Computed values

r²SCANh gives monoclinic scandium gallium oxide (ScGaO<sub>3</sub>) [C2/c, no. 15] a calculated E<sub>g</sub> of 5.04 eV.

MS-B86bl gives CuAl2AsSe2 [I-4m2] a calculated E<sub>g</sub> of 1.00 eV.

PBEsol predicts that Ag2Sc2Te3Se [Pc] has a calculated E<sub>g</sub> of 1.53 eV.

HSE06 predicts that cubic scandium carbide (Sc<sub>4</sub>C<sub>3</sub>) [I-43d, no. 220] (+1.5% equibiaxial strain in (001)) has a calculated E<sub>g</sub> of 1.06 eV.

HSE06 gives orthorhombic intermetallic Au<sub>2</sub>GaPb<sub>2</sub> [Cmc2<sub>1</sub>, no. 36] (-2.25% axial strain in the [100] direction) a calculated E<sub>g</sub> of 0.00 eV.

LDA predicts that tetragonal Bi<sub>2</sub>AsSeCl [I-4m2, no. 119] (under 2 GPa) has a calculated E<sub>g</sub> of 0.00 eV.

HSE06 gives W2Mo4AlGa [P1] a calculated E<sub>g</sub> of 0.00 eV.

HSE06 predicts that tetragonal intermetallic Ga<sub>2</sub>Mg<sub>5</sub>Bi [I4/mmm, no. 139] (+0.8% equibiaxial strain in (001)) has a calculated E<sub>g</sub> of 0.00 eV.

HSE06+D3(BJ) predicts that trigonal V<sub>2</sub>Pt<sub>2</sub>Se<sub>7</sub>Te [P3m1, no. 156] (spin-restricted) has a calculated E<sub>g</sub> of 0.00 eV.

r²SCAN+D3(BJ) predicts that CH4N2S [Pmc21] has a calculated E<sub>g</sub> of 3.69 eV.

LDA predicts that MnP-type PdSn has a calculated E<sub>g</sub> of 0.00 eV. In the lab, PdSn (Pnma) shows a band gap of 0 eV (B31, a metal, no gap).

HSE06 predicts that triclinic sodium lithium oxide (NaLi<sub>3</sub>O<sub>4</sub>) [P-1, no. 2] (P-1 chemical order, 56% hetero-pairs) (remark: doubtful: the cells may differ in a second way, such as a distortion that only some of them made, so their differences needn't come from the stated change) has a calculated E<sub>g</sub> of 4.61 eV.

HSE06 gives trigonal SrCaNI [P-3m1, no. 164] a calculated E<sub>g</sub> of 3.05 eV.

rVV10 gives NbAlMo6 [P4/mmm] a calculated E<sub>g</sub> of 0.00 eV.

PBEsol+D3(BJ) predicts that C2H8N2 [P21/c] has a calculated E<sub>g</sub> of 4.12 eV.

vdW-DF-cx gives α-cadmium diphosphide (under 1 GPa) a calculated E<sub>g</sub> of 1.44 eV. In the lab, CdP2 (phase not stated) at ambient pressure shows a band gap of 2.02 eV.